Simulation summary

According to r²SCAN+rVV10, rhombohedral Li8OF3 [#166] has a density of 1.46 g/cm³, an energy above competing phases of 106 meV/atom, a cohesive energy of 3.54 eV/atom and a states at Fermi level of 0.12 per eV per atom.

At the r2SCAN level, cubic Ni7Ga8 [#221] shows a bulk modulus of 163 GPa.

At the r²SCAN+rVV10 level, orthorhombic Cs2SnICl3 [#36] shows a computed least direct gap of 2.02 eV.

According to PBEsol, TcRhGa2 [Fm-3m] has a resistivity at 300 K of a square wire 8 nm wide of 30.5 μΩ cm.

At the strained cells' stresses (r²SCAN) level, orthorhombic BeICl [#24] (temperature: 300, bands: hse06, carriers: holes, doping: 19) shows a longitudinal modulus, as AMSET was given it of 32 GPa.

According to PBEsol, tetragonal Li2SrHg2 [#139] has a density of 7.37 g/cm³ and a states at Fermi level of 0.63 per eV per atom.

At the r²SCAN+U+rVV10 fit to orders level, cubic TlMnCrCl6 [#216] (transition: Curie) shows a mean-field Curie temperature by the fit to orders of 267 K, a Curie-Weiss temperature by the fit to orders of 249 K, a magnon bandwidth by the fit to orders of 77 meV and a spin-wave stiffness by the fit to orders of 127 meV Å².

At the r²SCAN with independent particles and HSE06's gap, where absorption reaches 1 per μm level, trigonal RbLiSn2P2 [#164] (gap: HSE06, wavelength: 589, thickness: 500) (remark: by direct transitions alone, 0.24 eV above the indirect gap) shows a photon energy at which absorption reaches 1 per μm of 0.93 eV.

At the r²SCAN with spin-orbit coupling, by independent particles and with the shift to HSE06's gap level, tetragonal SeBr2Cl2 [#121] (gap: HSE06, wavelength: 589, thickness: 500) shows a spread of the onset of absorption between polarisations with spin-orbit coupling of 0.04 eV, an absorption coefficient at 589 nm with spin-orbit coupling of 0.00 per μm, a limiting solar efficiency of a film 500 nm thick with spin-orbit coupling of 2.2 %, an electronic permittivity by independent particles with spin-orbit coupling of 5.38 and a Abbe number with spin-orbit coupling of 8.9.

At the r²SCAN, of the electrons alone level, orthorhombic TaO2I [#63] shows a refractive index of 2.483 and a birefringence of 0.203.

According to r²SCAN+rVV10, trigonal InGaS3 [#164] has a mean electron mass of 0.24 m_e.

At the PBE level, orthorhombic HfCrB4 [#65] shows an energy of formation of -0.68 eV/atom.

According to HSE06, tetragonal BeC7N2 [#119] has a computed band gap of 4.05 eV.

According to r2SCAN, cubic Li2InSi [#216] has a volume of 18.1 Å³/atom.

At the r²SCAN, from the optical spectrum level, cubic Y4PtZn3 [#229] shows a plasma energy of the free electrons of 3.54 eV.

According to vdW-DF-cx, trigonal TmPtOS2Cl [#164] (remark: 4f moments left out) has a net moment of 0.00 μB/atom.